## GaNH₂ (P3m1)
r2SCAN+D4 results
calculated band gap: 2.0 eV

## Cs2TeSe4 (Cmcm)
DD-RSH-CAM with spin-orbit coupling results
calculated band gap: 2.0 eV

## InGaTeO₆ (P312)
BEEF-vdW results
calculated band gap: 1.1 eV

## KBa₄Nb₃S₁₂ (P6₃)
r²SCAN results
calculated band gap: 2.7 eV